DFT results

tetragonal strontium iron rhenium oxide, (100) facet, t_film = 11.0 Å by r2SCAN+rVV10 (remark: doubtful) → E_vac − E_CBM 3.93 eV
orthorhombic NaCaClBr2 (Cmcm, no. 63), (100) facet, t_film = 6.2 Å by HSEsol → E_vac − E_CBM 1.64 eV
rhombohedral RbAlSbH (R3m, no. 160), (11-20) facet, t_film = 17.5 Å by GGA-PBEsol → E_vac − E_CBM 2.56 eV
monoclinic Ga3Al2NP4 (Cm, no. 8), (010) facet, t_film = 3.7 Å by HISS → E_vac − E_CBM 3.26 eV